First-principles data

crystal	case	method	lowest r2SCAN phonon frequency among zone-center optical and cell-doubling modes [1/cm]
ThCr2Si2-type Cu$_{2}$BaS$_{2}$	element: Ba	r²SCAN	50